compound, symmetry, system, method, remark, surface energy [J/m²], experiment
HfZr, P-6m2, "(11-20) surface, 7.9 Å film", PBEsol, -, 1.9, -
beta-SbO2, C2/c, "(001) surface, 6.5 Å film", MACE-MPA-0 (machine-learned potential), -, 1.2, -
ScGaAl2N4, P4mm, "(110) surface, 8.6 Å film", PET-OMAD-S (machine-learned potential), -, 1.1, -
(0001)-oriented ordered Zr0.25Ti0.75 surface, P6_3/mmc, t_film = 9.4 Å, PBEsol, -, 2.0, -
(110)-oriented Fe2CoNi surface, Pmmm, t_film = 4.1 Å, MEAM (force field), -, 2.1, -
(001)-oriented B1 CaSe surface, -, t_film = 14.7 Å, PBE, -, 0.4, -
(001)-oriented NbIrGe surface, Pnma, t_film = 7.5 Å, PBE, -, 2.2, -
(001)-oriented Ti3CN2 surface, Immm, t_film = 4.5 Å, PBEsol, -, 3.1, -
(010)-oriented monoclinic HfO2 surface, -, t_film = 10.3 Å, PBE, doubtful: it includes the strain energy of another functional's geometry, 2.6, -
(10-11)-oriented LiAg3 surface, P6_3/mmc, t_film = 10.1 Å, PBEsol, -, 1.0, -
(001)-oriented NbPdSi surface, Pnma, t_film = 14.8 Å, PBE, doubtful: it includes the strain energy of another functional's geometry, 2.2, -
(100)-oriented TiTaCo2Si2 surface, Pmn2_1, t_film = 5.5 Å, PBE, doubtful: it includes the strain energy of another functional's geometry, 2.7, -
(110)-oriented CaH2 surface, Fm-3m, t_film = 22.8 Å, SevenNet-0 (machine-learned potential), -, 0.6, -
ZrO2, P42/nmc, "(100) surface, 3.6 Å film", PBE, doubtful: it includes the strain energy of another functional's geometry, 0.8, "ZrO2 (tetragonal, P42/nmc): mean surface energy = 0.9 J/m² (powder, nanostructure, surface enthalpy, nanocrystalline, area from XRD crystallite size, oxide melt solution calorimetry)"
(110)-oriented zinc blende TaC surface, -, t_film = 8.5 Å, PBE, doubtful: it includes the strain energy of another functional's geometry, 2.3, TaC (phase not stated): mean surface energy = 1.29 J/m² (1373 K)
(100)-oriented ordered In0.5Ga0.5Sb surface, Pmn2_1, t_film = 8.9 Å, r2SCAN, -, 0.5, -
(100)-oriented Na2MgCl4 surface, Pbam, t_film = 17.2 Å, PBEsol+D3, doubtful: it includes the strain energy of another functional's geometry, 0.6, -
(0001)-oriented FeCo2 surface, P-3m1, t_film = 6.1 Å, SevenNet-0 (machine-learned potential), -, 1.4, -
wurtzite AlN, P63mc, "(11-20) surface, 6.3 Å film", PBEsol, doubtful: it includes the strain energy of another functional's geometry, 2.4, -
maslovite (PtBiTe), -, "(001)-oriented surface, t_film = 6.8 Å", PET-MAD-S 1.6 (machine-learned potential), -, 0.5, -
alpha-cristobalite SiO2, P41212, "(100) surface, 7.6 Å film", PBE, -, 0.5, SiO2 (phase not stated): mean surface energy = 0.3 J/m²
(010)-oriented NbW4 surface, Fmmm, t_film = 4.5 Å, PBEsol, -, 3.3, -
WTiC2, P-6m2, "(11-20) surface, 3.6 Å film", SevenNet-0 (machine-learned potential), -, 2.0, -
(11-20)-oriented Ge2SiC surface, P3m1, t_film = 3.5 Å, r2SCAN, -, 0.6, -
Pb3Sn2SSe4, R3m, "(11-20) surface, 4.2 Å film", PBEsol, -, 0.2, -
TaWO4, Cmmm, "(100) surface, 14.0 Å film", PBE, doubtful: it includes the strain energy of another functional's geometry, 1.3, -
(110)-oriented xenotime YPO4 surface, -, t_film = 4.9 Å, SevenNet-l3i5 (machine-learned potential), -, 0.8, -
(0001)-oriented ilmenite-type MgGeO3 surface, -, t_film = 4.6 Å, r2SCAN, doubtful: it includes the strain energy of another functional's geometry, 1.2, -
(11-20)-oriented CuPt-ordered Ga0.5Al0.5As surface, R3m, t_film = 12.1 Å, PET-OMAD-S (machine-learned potential), -, 0.7, -
(010)-oriented NiGe surface, Pmmn, t_film = 5.0 Å, PBE, -, 1.1, -
(11-20)-oriented CdSiCTe surface, R3m, t_film = 5.8 Å, PBEsol, -, 0.5, -
(001)-oriented Al surface, -, t_film = 4.0 Å, r2SCAN+D3(BJ), -, 1.3, Al (Fm-3m): mean surface energy = 1.14 J/m² (in ultra high vacuum or helium)